Simulation summary

Calculations on Ag4S3O3 in P1, No. 1 (+2% biaxial strain in the (100) plane) with DFT (r2SCAN) yield an elastic strain energy of 3.119 meV/atom and an average in-plane stress (σxx + σyy)/2 (tensile > 0) of 1.511 GPa. With PET-OMAD-S+D3(BJ) (machine-learned potential), we obtain for InGa4PAs4 in R3m (-0.75% biaxial strain in the (0001) plane) an elastic strain energy of 1.256 meV/atom and an average in-plane stress (σxx + σyy)/2 (tensile > 0) of -1.165 GPa. With GFN1-xTB (tight binding), we obtain for Ga4AlP3As2 in R3m, No. 160 (-3% biaxial strain in the (10-10) plane) an elastic strain energy of 16.96 meV/atom and an average in-plane stress (σxx + σyy)/2 (tensile > 0) of -4.148 GPa. Calculations on Al3B3As4Sb2 in P3m1, No. 156 (-0.75% biaxial strain in the (0001) plane) with SG4 yield an elastic strain energy of 1.190 meV/atom and an average in-plane stress (σxx + σyy)/2 (tensile > 0) of -1.259 GPa. Calculations on MgZn3Se3Te in P3m1, No. 156 (+1% biaxial strain in the (11-20) plane) with WC yield an elastic strain energy of 1.365 meV/atom and an average in-plane stress (σxx + σyy)/2 (tensile > 0) of 0.962 GPa. With DFT-PBEsol, we obtain for Mg2CdZn3Te6 in P3m1, No. 156 (+1.6% biaxial strain in the (0001) plane) an elastic strain energy of 3.752 meV/atom and an average in-plane stress (σxx + σyy)/2 (tensile > 0) of 1.204 GPa. With MS1, we obtain for AgCd2GaTe4 in I-42m, No. 121 (+1% biaxial strain in the (001) plane) an elastic strain energy of 0.940 meV/atom and an average in-plane stress (σxx + σyy)/2 (tensile > 0) of 0.473 GPa. With SOGGA, we obtain for ZnSnSb2 in I-42d, No. 122 (-1% uniaxial strain along [110]) an elastic strain energy of 0.594 meV/atom and a longitudinal stress in uniaxial tension (+) or compression (−) of -0.640 GPa.